First-principles data

FeYLiH6 in F-43m, No. 216 by DFT (PBE) -> E_form -0.5 eV/atom
ReMnPb2O6 in P2/c, No. 13 by r2SCAN+U -> E_form -1.7 eV/atom
HgAgKS2 in I-4m2, No. 119 by r2SCAN+rVV10 -> E_form -0.5 eV/atom
Mo3CsSe3 in P63/m, No. 176 by HSE06 hybrid DFT -> E_form -0.9 eV/atom
MgAgF5 in P21/m, No. 11 by r2SCAN meta-GGA -> E_form -2.2 eV/atom
Li3Hf3N5 in R3m by r2SCAN meta-GGA -> E_form -1.5 eV/atom
Mn5F16 in P-1, No. 2 by r2SCAN+U -> E_form -2.6 eV/atom
Mg2EuN2 in P-3m1, No. 164 by r2SCAN meta-GGA -> E_form -0.9 eV/atom
La2O2(TeO3) in P21 by DFT (PBE) -> E_form -2.6 eV/atom
LiLuIn in P-62m by r2SCAN meta-GGA -> E_form -0.4 eV/atom
AgBr in P-3m1, No. 164, without spin polarization by HSE06 hybrid DFT -> E_form -0.4 eV/atom [lab value: AgBr (Fm-3m): formation enthalpy = -99.5 kJ/mol (298 K)]
Bi2NdO4Cl in P4/mmm, No. 123 by DFT (PBE) -> E_form -2.0 eV/atom
NaHF5B in Pc, No. 7 by r2SCAN meta-GGA -> E_form -2.8 eV/atom
HfFe2MnO6 in R3, No. 146 by r2SCAN+U -> E_form -2.4 eV/atom
MgSnO4H2 in P21, No. 4 by r2SCAN+rVV10 -> E_form -1.9 eV/atom
MnCoCa3O6 in C2/c, No. 15 by r2SCAN+U -> E_form -2.6 eV/atom
Rb2Be2MnS4 in C2/c by r2SCAN meta-GGA -> E_form -1.3 eV/atom
AlOF in Pnma, No. 62 by DFT (PBE) -> E_form -3.2 eV/atom
SnMgLiK in F-43m, No. 216 by r2SCAN meta-GGA -> E_form -0.2 eV/atom
Ti2Na2As2O in I4/mmm, No. 139 by r2SCAN meta-GGA -> E_form -1.4 eV/atom
H3PO2 in Cmc21, No. 36 by r2SCAN+rVV10 -> E_form -1.0 eV/atom [lab value: H3PO2 (phase not stated): formation enthalpy = -141 kcal/mol]
Ba2Cu4Zr3S10 in C2/m by r2SCAN+rVV10 -> E_form -1.5 eV/atom
NiLi5OF5 in P4/mmm, No. 123 by r2SCAN meta-GGA -> E_form -2.8 eV/atom
Co2FeTi2Sb2 in P-4m2, No. 115 by r2SCAN meta-GGA -> E_form -0.4 eV/atom